Computed values

Q: What does r2SCAN+rVV10 give for wurtzite AlN with Mg on 16.7% of the cation sites and Hf on 16.7% of the cation sites (stress-free, one quasi-random Al32Mg8Hf8N48 cell, uniform polarization reversal through the layered hexagonal structure) (remark: this method missed its lab check; real films switch at far lower fields)?
A: The intrinsic coercive field for forward switching, from the steepest slope of the energy path is 14.8 MV/cm and the Ec,int from the path's maximum slope, backward direction is 14.5 MV/cm.

Q: What does PBE0-D3(BJ)/SMD//B3LYP-D4 give for the aqueous cleavage of the Si-Br bond of Si(SiH3)3-Br (a cluster model of silicon after a halogen's etch) by water (helped by NH4⁺) (explicit solvation by 3 further H2O, 1 mol dm⁻³ etchant, by an associative mechanism) (remark: this method missed its lab check)?
A: The ΔG‡(25 °C, largest rise from reactants or any earlier minimum) is 39.0 kJ/mol and the per-bond log10 TST rate (rate in s⁻¹) for 1 M etchant at T = 25 °C is 6.0.

Q: What does harmonic transition-state theory on r2SCAN+rVV10//rev-vdW-DF2 give for CH3C(O)2CHC(CH)O(ads) → CH3C(O)2CHC(C)O(ads) + H(ads) on the Mo(110) surface (remark: the same calculation in rev-vdW-DF2 missed its lab check on barriers)?
A: The base-10 logarithm of the forward reaction rate constant in s⁻¹ at 200 °C is 5.7, the base-10 logarithm of the forward reaction rate constant in s⁻¹ at 300 °C is 7.1, the base-10 logarithm of the forward reaction rate constant in s⁻¹ at 400 °C is 8.0 and the log10(k_rev/s⁻¹) at 300 °C, per site at unit coverages is 3.1.

Q: What does B2GP-PLYP-D3(BJ)//ωB97X-D3(BJ) give for the gas-phase dissociative ionization e⁻ + InMe(acac) → In(acac)⁺ + CH3 + 2 e⁻ (acac: acetylacetonato) (remark: not checked against measurements)?
A: The reaction threshold energy from thermochemistry at 0 K is 8.47 eV.

Q: What does r²SCAN give for an H atom (neighbours Ga at 1.69 Å (which has 4 O), Zn at 1.77 Å (3 O); nearest O at 2.62 and 2.69 Å) at an O vacancy holding one H (charge +1; as H on metal; the missing O was bonded to 1 In, 1 Ga and 2 Zn; nearest metals Ga at 1.9 Å, Zn at 2.0 Å, In at 2.3 Å, Zn at 2.6 Å and Ga at 3.5 Å) in low-density amorphous InGaZnO4 (5.53 g/cm³) (remark: such values missed their lab check, which had only other elements; a learned potential made the glass)?
A: The NQCC C_Q for ²H is 0.057 MHz and the asymmetry ηQ of the quadrupole coupling tensor is 0.53.

Task: estimate the GGA-PBEsol result for the band of the bend of OH bonded to two Hf (the highest in wavenumber of 3 such; 2 modes per cell) at the reacting site before the step O-H* + SiMe3(NMe2) → O-SiMe3* + HNMe2 on (001) facet of monoclinic HfO2 hydroxylated to 7.6 bridging OH sites per nm² (1.1 nm² per periodic cell) (remark: not checked against measurements).
Answer: IIR per cell (E ⊥ surface) 1.0 km/mol

Task: estimate the CCSD(T)//ωB97X-D3(BJ) result for the dissociative attachment process e + SbCl2 → Cl + SbCl⁻ in the gas phase (remark: not checked against measurements).
Answer: reaction threshold energy from thermochemistry at 0 K 1.63 eV

Q: What does RPBE give for N4 Si3 [P63/m] (β-Si3N4-type phase, (10-10)[-12-10] slip system, shear with all other strains free to relax)?
A: The shear stress (true) at 1.4% applied shear strain is 1.54 GPa, the shear stress (true) at 3.5% applied shear strain is 3.83 GPa, the shear stress (true) at 7% applied shear strain is 7.55 GPa, the shear stress (true) at 10.5% applied shear strain is 11.2 GPa, the shear stress (true) at 14% applied shear strain is 14.7 GPa and the shear stress (true) at 17.5% applied shear strain is 18.1 GPa.

Q: What does transition-state theory on HSE06-D3(BJ)//r2SCAN+rVV10 give for the reaction NH2* + BuSH → SBu* + NH3 (BuSH = butanethiol) on low-cristobalite SiO2(101) carrying 4.9 surface-bound NH2 species per nm² (lateral cell area 1.63 nm², under 10 Pa of gas) (remark: r2SCAN+rVV10 missed its lab check on sticking probabilities; a higher saddle may lie on the way; the slab has a lower form; the surface is metastable, as it has a lower form)?
A: The activation energy of the reaction from the adsorbed state, from the local Arrhenius slope at 250 °C is 1.01 eV, the log10 of the rate constant from the adsorbed state in s⁻¹ at 250 °C is 1.0, the log10 of the reverse rate constant in s⁻¹ at 250 °C is 10.8 and the log10 of the reaction probability at 250 °C is -10.2.

Q: What does harmonic transition-state theory on r2SCAN+rVV10//rev-vdW-DF2 give for CNH2* → NH2* + C* on Si-terminated IrSi(011) (b < a < c setting) (remark: the same calculation in rev-vdW-DF2 missed its lab check on barriers)?
A: The base-10 logarithm of the forward reaction rate constant in s⁻¹ at 200 °C is -1.1, the base-10 logarithm of the forward reaction rate constant in s⁻¹ at 300 °C is 1.3, the base-10 logarithm of the forward reaction rate constant in s⁻¹ at 400 °C is 3.0 and the log10(k_rev/s⁻¹) at 300 °C, per site at unit coverages is 2.5.

Q: What does LAK on r2SCAN geometries give for an O atom (bonded to 3 Ga at 1.88 to 1.90 Å) in amorphous In-Ga-Zn oxide (In:Ga:Zn = 1:3:2) (defect-free, quenched sample 1) (remark: such values missed their lab check; a learned potential made the glass)?
A: The C_Q (e²qQ/h) of ¹⁷O is 6.05 MHz.

Task: estimate the r2SCAN+rVV10 result for a shorted capacitor of polar (Pca21) Hf0.5Zr0.5O2 (001) between W(110) electrodes (8 cation planes thick, ordered alloy, bcc W strained to fit the film, abrupt single-domain model, polarization counted from cubic fluorite, with Nb in place of all the outermost cations and 1/2 O added for each outermost cation at its top interface, polarized away from the top interface, planes counted from the interface that the polarization points away from) (remark: not checked against measurements).
Answer: out-of-plane polar cation–anion displacement δz in cation plane 7 0.31 Å